Q: What does PBEsol + Boltzmann transport with a constant mean free path give for AlB2-type LuB2 (space group P6/mmm) (r2SCAN structure) (remark: the same calculation in r2SCAN missed its lab check)?
A: The apparent carrier density from the size of the mean Hall coefficient at 295 K is 40.1 ×10²² cm⁻³ and the Hall mobility at 295 K per nm of mean free path is 0.153 cm²/(V s).